First-principles data

Formula & Space group & Theory & Remark & Bulk elastic modulus [GPa] \\
\hline
PdAgZn & I4mm & HSE06 hybrid DFT & doubtful: it relaxed to a cell whose proportions differ from the given one's by over 8% & 110 \\